{"formula": "orthorhombic CuLa2Zn5", "sg": "Cmcm", "xc": "DFT (r2SCAN)", "mean Bader charge on lanthanum atoms [e]": 1.41, "mean Bader charge on copper atoms [e]": -0.81, "mean Bader charge on zinc atoms [e]": -0.40}
{"formula": "Y2Pd3GaSi4", "sg": "P-4m2", "xc": "DFT (r2SCAN)", "mean Bader charge on yttrium atoms [e]": 1.75, "mean Bader charge on palladium atoms [e]": -1.24, "mean Bader charge on gallium atoms [e]": 0.12, "mean Bader charge on silicon atoms [e]": 0.03}
{"formula": "monoclinic C9H6F3N", "sg": "P21/c", "xc": "r²SCAN+rVV10", "mean Bader charge on carbon atoms [e]": 0.31, "mean Bader charge on hydrogen atoms [e]": 0.10, "mean Bader charge on nitrogen atoms [e]": -1.31, "mean Bader charge on fluorine atoms [e]": -0.68}
{"formula": "NaNiFeF6", "sg": "P-31c", "xc": "r²SCAN+U", "mean Bader charge on sodium atoms [e]": 0.92, "mean Bader charge on nickel atoms [e]": 1.49, "mean Bader charge on iron atoms [e]": 2.14, "mean Bader charge on fluorine atoms [e]": -0.76}
{"formula": "hexagonal AlLa3S7Ti", "sg": "P63", "xc": "DFT (r2SCAN)", "mean Bader charge on lanthanum atoms [e]": 1.93, "mean Bader charge on aluminum atoms [e]": 2.35, "mean Bader charge on titanium atoms [e]": 1.46, "mean Bader charge on sulfur atoms [e]": -1.37}
{"formula": "V7Al", "sg": "R-3m", "xc": "DFT (r2SCAN)", "mean Bader charge on vanadium atoms [e]": 0.05, "mean Bader charge on aluminum atoms [e]": -0.37}
{"formula": "monoclinic Au3GaSn", "sg": "P21/m", "xc": "DFT (r2SCAN)", "mean Bader charge on gold atoms [e]": -0.49, "mean Bader charge on gallium atoms [e]": 0.70, "mean Bader charge on tin atoms [e]": 0.77}
{"formula": "orthorhombic PbS2", "sg": "Pnnm", "xc": "r²SCAN+rVV10", "mean Bader charge on lead atoms [e]": 1.07, "mean Bader charge on sulfur atoms [e]": -0.54}
{"formula": "monoclinic LaP2", "sg": "Cc", "xc": "DFT (r2SCAN)", "mean Bader charge on lanthanum atoms [e]": 1.70, "mean Bader charge on phosphorus atoms [e]": -0.85}
{"formula": "monoclinic Bi2GeO5", "sg": "C2/c", "xc": "DFT (r2SCAN)", "mean Bader charge on bismuth atoms [e]": 2.02, "mean Bader charge on germanium atoms [e]": 2.45, "mean Bader charge on oxygen atoms [e]": -1.30}
{"formula": "orthorhombic Ag2Cs2Te4Zr", "sg": "C222", "xc": "r²SCAN+rVV10", "mean Bader charge on cesium atoms [e]": 0.78, "mean Bader charge on silver atoms [e]": 0.04, "mean Bader charge on zirconium atoms [e]": 1.68, "mean Bader charge on tellurium atoms [e]": -0.83}
{"formula": "monoclinic AlGa5Zn6", "sg": "C2/m", "xc": "DFT (r2SCAN)", "mean Bader charge on zinc atoms [e]": -0.07, "mean Bader charge on gallium atoms [e]": -0.08, "mean Bader charge on aluminum atoms [e]": 0.84}
{"formula": "orthorhombic Fe2Rh5V", "sg": "Pbam", "xc": "DFT (r2SCAN)", "mean Bader charge on vanadium atoms [e]": 1.27, "mean Bader charge on iron atoms [e]": 0.72, "mean Bader charge on rhodium atoms [e]": -0.54}
{"formula": "monoclinic AlAsSe3", "sg": "C2/m", "xc": "r²SCAN+rVV10", "mean Bader charge on aluminum atoms [e]": 2.22, "mean Bader charge on arsenic atoms [e]": 0.50, "mean Bader charge on selenium atoms [e]": -0.91}
{"formula": "Rb6InAs3", "sg": "P21/m", "xc": "r²SCAN+rVV10", "mean Bader charge on rubidium atoms [e]": 0.71, "mean Bader charge on indium atoms [e]": 0.40, "mean Bader charge on arsenic atoms [e]": -1.56}
{"formula": "Sc4Zr3O12", "sg": "P1", "xc": "DFT (r2SCAN)", "mean Bader charge on scandium atoms [e]": 2.12, "mean Bader charge on zirconium atoms [e]": 2.67, "mean Bader charge on oxygen atoms [e]": -1.37}